[r2SCAN] Ti5VIr4 (Pmma): fractional change in magnetic moment per fractional change in volume = 3.84, incompressibility K = 198 GPa
[r2SCAN] orthorhombic Sc8Co2In intermetallic (Imm2): average volume of scandium atoms by Bader partitioning = 14.4 Å^3, average volume of cobalt atoms by Bader partitioning = 36.8 Å^3, average volume of indium atoms by Bader partitioning = 40.6 Å^3
[r2SCAN] orthorhombic YAg5Zn7 intermetallic (Imm2): σ_abs/V for a small spherical nanoparticle in water at λ = 400–700 nm = 23 μm²/μm³, σ_abs/V for a small spherical nanoparticle in water at λ = 700–1350 nm = 2.0 μm²/μm³
[r2SCAN] monoclinic Na6HF5 (C2/m): pressure derivative of the band gap = 116 meV/GPa, calculated V(dE_g/dV) = -5.53 eV, calculated dE_g^dir/d ln V = -5.56 eV, incompressibility K = 47.8 GPa
[r2SCAN] monoclinic CsP2AtO8 (C2/m): number of electrons in occupied 5p states per Cs atom = 6.0, centre of gravity of the occupied Cs 5p states with respect to the top of the valence band = -5.35 eV, number of electrons in occupied 3p states per P atom = 1.1, centre of gravity of the occupied P 3p states with respect to the top of the valence band = -4.90 eV, number of electrons in occupied 6p states per At atom = 1.9, centre of gravity of the occupied At 6p states with respect to the top of the valence band = -7.04 eV
[r2SCAN] Ca11Fe2N10 (Cm): average volume of calcium atoms by Bader partitioning = 14.1 Å^3, average volume of iron atoms by Bader partitioning = 16.5 Å^3, average volume of nitrogen atoms by Bader partitioning = 21.3 Å^3
[r2SCAN] tetragonal calcium iridium palladium antimonide Ca2IrPd3Sb4 (P-4m2): average volume of calcium atoms by Bader partitioning = 15.0 Å^3, average volume of iridium atoms by Bader partitioning = 25.3 Å^3, average volume of palladium atoms by Bader partitioning = 22.6 Å^3, average volume of antimony atoms by Bader partitioning = 25.1 Å^3
[r2SCAN] cubic CmPd3 (Pm-3m): Cm 6d orbital occupancy per atom = 2.1, occupied Cm 6d band center relative to the Fermi level = -2.84 eV, Cm 5f orbital occupancy per atom = 7.2, occupied Cm 5f band center relative to the Fermi level = -2.60 eV, number of electrons in occupied 4d states per Pd atom = 9.3, centroid of the occupied Pd 4d PDOS (EF = 0) = -2.52 eV